Simulation summary

Calculations on PdCuAgAu in P4mm, no. 99 with r2SCAN yield a density of states at the Fermi level of 0.27 per eV per atom.
Calculations on Ta2Ni2Rh in P4/mbm with r2SCAN yield a density of states at the Fermi level of 0.34 per eV per atom.
With r2SCAN, we obtain for Pr7Ni3 in P63mc, no. 186 a density of states at the Fermi level of 1.00 per eV per atom.
With r2SCAN, we obtain for Mo2Zn9Ga3 in P-3m1, no. 164 a density of states at the Fermi level of 0.24 per eV per atom.
With r2SCAN, we obtain for CaAg3Sn3 in R-3, no. 148 a density of states at the Fermi level of 0.22 per eV per atom.
Calculations on Er2CoGe2 in C2/m, no. 12 with r2SCAN yield a density of states at the Fermi level of 0.50 per eV per atom.
Calculations on V2IrB2 in Pnnm, no. 58 with r2SCAN yield a density of states at the Fermi level of 0.50 per eV per atom.
With r2SCAN, we obtain for CaNi6Zn6 in Immm, no. 71 a density of states at the Fermi level of 0.51 per eV per atom.
Calculations on Y2TaC2 in C2/c, no. 15 with r2SCAN yield a density of states at the Fermi level of 0.39 per eV per atom.
With r²SCAN+rVV10, we obtain for Na3Pa2NpSe6 in C2/m, no. 12 a density of states at the Fermi level of 0.32 per eV per atom.
Calculations on Rb4PaNp3Te8 in R-3m, no. 166 with r²SCAN+rVV10 yield a density of states at the Fermi level of 0.24 per eV per atom.
With r2SCAN, we obtain for Ba3Ru4Ga4 in I-43m, no. 217 a density of states at the Fermi level of 0.30 per eV per atom.